Calculated properties

* ruthenium (No. 225), (110)[1-10] shear loading, all other σij = 0: r2SCAN (remark: past the first instability in r2SCAN) separation of the neighboring ruthenium atoms pulled apart most when sheared to 29.8% strain 2.939 angstrom, separation of the neighboring ruthenium atoms pulled apart most when sheared to 31.5% strain 2.964 angstrom